CuHg3AlO5 (space group P21/c, monoclinic) was studied in r2SCAN+rVV10, where its cell volume per atom equals 13.6 Å³/atom.
Within DFT (r2SCAN), L12-ordered Fe3Au is found to have a density of 11.21 g/cm^3, an energy above the convex hull of competing phases of 96 meV per atom, a cohesive energy E_c of 4.26 eV per atom and a Fermi-level density of states of 1.04 per eV per atom.
NbCr2C2 (space group P-3m1, trigonal) was studied in DFT (r2SCAN), where its slope of wavenumber versus pressure for the highest mode at the Brillouin zone centre equals 4.04 cm⁻¹ per GPa, its Gruneisen parameter of the highest-frequency Gamma-point phonon equals 1.04, its pressure coefficient of the highest-frequency Raman mode equals 4.04 cm⁻¹ per GPa, its lowest mode Grüneisen parameter among Γ-point phonons above 50 cm⁻¹ equals 0.07 and its bulk modulus from hydrostatic compression equals 168 GPa.
Within DFT (r2SCAN), Al2N (space group Pmn21) is found to have a formation energy per atom of -1.04 eV per atom.
Within DFT (r2SCAN), GeSi2O2 (space group C2, monoclinic) is found to have a cell volume per atom of 17.0 Å³/atom.
NbVSe6 (space group Pm, monoclinic) was studied in r2SCAN+rVV10, where its formation energy per atom equals -0.69 eV per atom.
Within DFT (r2SCAN), SrAg3GaSe4 (space group P42/mmc) is found to have a cell volume per atom of 24.1 Å³/atom.
Within DFT (r2SCAN), KNaBaSrIr6Ge6 (space group P4mm) is found to have a formation energy per atom of -0.58 eV per atom.
Sr2Ca2NiMnNb2O12 (space group Cc) was studied in DFT (r2SCAN), where its net magnetization equals 0.00 μ_B/atom.
The (102) facet of In2Ge2Te (space group I41/amd, tetragonal) was studied in r2SCAN+rVV10, where its surface energy equals 0.69 J m⁻².
Sr3Co2O6 (space group R-3c, rhombohedral) was studied in r2SCAN+U, where its shear modulus of elasticity equals 65 GPa and its Young's modulus of elasticity equals 167 GPa.
Within DFT (r2SCAN), the (100) facet of Cs3As7 (space group F-43m, cubic) is found to have a surface energy of 0.01 J m⁻².